Computed values

Formula & Space group & Theory & Result \\
\hline
Sc3CSeF & P21/m, no. 11 & r2SCAN meta-GGA & mean interband ε2 from 800 to 2500 nm 8.0 \\
CaPd12Sn3 & P4/mmm, no. 123 & r2SCAN meta-GGA & absorption of a small sphere in water (400 to 700 nm) 15 μm²/μm³; absorption of a small sphere in water (700 to 1350 nm) 3.2 μm²/μm³ \\